DFT results

r2SCAN with semicore states predicts that a Ga atom (bonded to 4 O at 1.82 to 1.96 Å) in amorphous indium-gallium oxide (1:5 In:Ga) (non-defective cell, melt-quench realization 6) (remark: such values missed their lab check; a learned potential made the glass) has a quadrupole coupling C_Q of ⁷¹Ga of -20.6 MHz.
r2SCAN meta-GGA gives a Ga atom (bonded to 4 O; 3.75 Å from the defect) at an O vacancy (charge +2; the missing O was bonded to 2 Ga and 1 Zn; nearest metals Zn at 2.2 Å, Ga at 2.7 Å, Ga at 3.3 Å, Ga at 3.5 Å and Zn at 3.5 Å) in amorphous Ga-Zn oxide (Ga:Zn = 2:1) (remark: such values missed their lab check; a learned potential made the glass) a quadrupole coupling C_Q of ⁷¹Ga of -13.6 MHz and a field-gradient asymmetry η of 0.84.
LAK on r2SCAN geometries gives a Ga atom (bonded to 4 O; 2.80 Å from the defect) at an O vacancy (charge +2; the missing O was bonded to 1 In, 1 Ga and 1 Zn; nearest metals Zn at 2.7 Å, Zn at 2.7 Å, Ga at 2.8 Å, In at 3.1 Å and Ga at 3.6 Å) in amorphous mixed oxide of indium, gallium and zinc in the atomic proportions 2:1:2 (remark: such values missed their lab check; a learned potential made the glass; includes a lasting rearrangement of the glass; the sign means little, as η is near 1) a quadrupole coupling C_Q of ⁷¹Ga of -25.6 MHz.
HSE06 on r2SCAN geometries gives a Ga atom (neighbours O at 1.81, 1.85, 1.98 and 2.30 Å; H at 1.66 Å; nearest metal In at 3.26 Å; 1.66 Å from the defect) at an O vacancy holding one H (charge -1; as H on metal; the missing O was bonded to 2 In, 1 Ga and 1 Zn; nearest metals Zn at 1.8 Å, Ga at 2.0 Å, In at 2.2 Å, In at 2.6 Å and In at 3.3 Å) in amorphous mixed oxide of indium, gallium and zinc in the atomic proportions 3:2:1 (remark: such values missed their lab check; a learned potential made the glass; it may ionize in a larger cell; metals trap two of the electrons, and in HSE06 such forms are almost never as stable as charge +1; includes a lasting rearrangement of the glass) a quadrupole coupling C_Q of ⁷¹Ga of -22.1 MHz and a field-gradient asymmetry η of 0.78.
r2SCAN with semicore states gives a Ga atom (bonded to 4 O at 1.82 to 1.91 Å) in amorphous In-Ga-Zn oxide (In:Ga:Zn = 1:4:1) (defect-free, quenched sample 8) (remark: such values missed their lab check; a learned potential made the glass) a quadrupole coupling C_Q of ⁷¹Ga of 16.3 MHz.
LAK on r2SCAN geometries predicts that a Ga atom (bonded to 5 O at 1.83 to 2.13 Å) in amorphous mixed oxide of indium, gallium and zinc in the atomic proportions 10:1:1 (non-defective cell, melt-quench realization 7) (remark: such values missed their lab check; a learned potential made the glass; the sign means little, as η is near 1) has a quadrupole coupling C_Q of ⁷¹Ga of 16.1 MHz.
r2SCAN meta-GGA predicts that a Ga atom (neighbours O at 1.83, 1.85, 1.86, 1.93 and 2.31 Å; nearest metal Ga at 2.94 Å; 1.93 Å from the defect) at an O vacancy (charge +2; the missing O was bonded to 3 Ga; nearest metals Ga at 1.9 Å, Ga at 2.2 Å, Ga at 2.9 Å, Ga at 3.0 Å and Ga at 3.2 Å) in a-Ga2O3 (remark: such values missed their lab check; a learned potential made the glass; includes a lasting rearrangement of the glass) has a quadrupole coupling C_Q of ⁷¹Ga of 19.0 MHz and a field-gradient asymmetry η of 0.63.
r2SCAN with semicore states gives a Ga atom (bonded to 5 O at 1.86 to 2.23 Å) in amorphous gallium-zinc oxide (1:1 Ga:Zn) (non-defective cell, melt-quench realization 4) (remark: such values missed their lab check; a learned potential made the glass) a quadrupole coupling C_Q of ⁷¹Ga of -17.8 MHz.
HSE06 on r2SCAN geometries predicts that a Ga atom (bonded to 4 O; 2.75 Å from the defect) at interstitial H (charge -1; as H on metal; nearest metals Ga at 1.6 Å, In at 2.1 Å, Ga at 2.8 Å, Ga at 2.8 Å and Ga at 2.8 Å) in amorphous In-Ga oxide (In:Ga = 1:2) (remark: such values missed their lab check; a learned potential made the glass; usually not the lowest form at this charge) has a quadrupole coupling C_Q of ⁷¹Ga of 26.5 MHz.
HSE06 on r2SCAN geometries gives a Ga atom (bonded to 5 O; 2.70 Å from the defect) at an O vacancy (charge 0; the missing O was bonded to 3 In; nearest metals In at 1.9 Å, In at 2.0 Å, In at 2.6 Å, Ga at 2.7 Å and Ga at 3.2 Å) in amorphous mixed oxide of indium, gallium and zinc in the atomic proportions 2:1:3 (remark: such values missed their lab check; a learned potential made the glass) a quadrupole coupling C_Q of ⁷¹Ga of 19.4 MHz.
r2SCAN meta-GGA predicts that a Ga atom (bonded to 4 O; 3.12 Å from the defect) at interstitial H (charge -1; as H on metal; nearest metals Zn at 1.7 Å, Ga at 1.7 Å, Zn at 2.8 Å, Ga at 3.1 Å and Ga at 3.1 Å) in amorphous gallium-zinc oxide (5:1 Ga:Zn) (remark: such values missed their lab check; a learned potential made the glass; usually not the lowest form at this charge; the sign means little, as η is near 1) has a quadrupole coupling C_Q of ⁷¹Ga of 18.0 MHz and a field-gradient asymmetry η of 0.97.
LAK on r2SCAN geometries gives a Ga atom (bonded to 4 O at 1.82 to 2.00 Å) in amorphous indium-gallium oxide (2:1 In:Ga) (non-defective cell, melt-quench realization 6) (remark: such values missed their lab check; a learned potential made the glass) a quadrupole coupling C_Q of ⁷¹Ga of -32.1 MHz.
HSE06 on r2SCAN geometries gives a Ga atom (with a share of the trapped electrons; neighbours O at 1.84, 1.96 and 1.97 Å; nearest metal Zn at 2.44 Å; 1.64 Å from the defect) at an O vacancy holding one H (charge -1; as H on metal; the missing O was bonded to 2 Ga and 2 Zn; nearest metals Ga at 1.6 Å, Zn at 1.7 Å, Zn at 2.0 Å, Ga at 2.5 Å and Zn at 3.4 Å) in amorphous InGaZnO4 quenched at 3 K/ps (remark: such values missed their lab check; a learned potential made the glass; it may ionize in a larger cell; metals trap two of the electrons, and in HSE06 such forms are almost never as stable as charge +1; the sign means little, as η is near 1) a quadrupole coupling C_Q of ⁷¹Ga of 21.0 MHz and a field-gradient asymmetry η of 0.91.
r2SCAN meta-GGA gives a Ga atom (bonded to 5 O; 3.53 Å from the defect) at an O vacancy holding one H (charge -1; as H on metal; the missing O was bonded to 3 In and 1 Ga; nearest metals Ga at 1.7 Å, In at 2.0 Å, In at 2.4 Å, In at 2.7 Å and In at 2.9 Å) in amorphous indium-gallium oxide (1:1 In:Ga) (remark: such values missed their lab check; a learned potential made the glass; the structure isn't a minimum in HSE06; it may ionize in a larger cell; metals trap two of the electrons, and in HSE06 such forms are almost never as stable as charge +1) a quadrupole coupling C_Q of ⁷¹Ga of -20.3 MHz and a field-gradient asymmetry η of 0.84.
r2SCAN with semicore states predicts that a Ga atom (bonded to 5 O at 1.84 to 2.03 Å) in amorphous mixed oxide of indium, gallium and zinc in the atomic proportions 4:1:1 (non-defective cell, melt-quench realization 6) (remark: such values missed their lab check; a learned potential made the glass) has a quadrupole coupling C_Q of ⁷¹Ga of -22.7 MHz.
LAK on r2SCAN geometries gives a Ga atom (bonded to 4 O; 3.67 Å from the defect) at an O vacancy (charge +2; the missing O was bonded to 2 In and 2 Ga; nearest metals Ga at 2.4 Å, In at 2.5 Å, Ga at 2.6 Å, In at 2.9 Å and In at 3.6 Å) in amorphous mixed oxide of indium, gallium and zinc in the atomic proportions 2:3:1 (remark: such values missed their lab check; a learned potential made the glass) a quadrupole coupling C_Q of ⁷¹Ga of 15.3 MHz.